DFT (r2SCAN) run on As2ClNd5O10 in C2/m, no. 12 finished: stiffness matrix element C11 = 225 GPa, stiffness matrix element C12 = 85.6 GPa, stiffness matrix element C13 = 72.2 GPa, stiffness matrix element C22 = 189 GPa, stiffness matrix element C23 = 43.0 GPa, stiffness matrix element C33 = 137 GPa
DFT (r2SCAN) run on Ge2NiSm in Cmcm, no. 63 finished: mean imaginary dielectric constant ε₂ due to interband transitions at wavelengths of 800 to 2500 nm = 25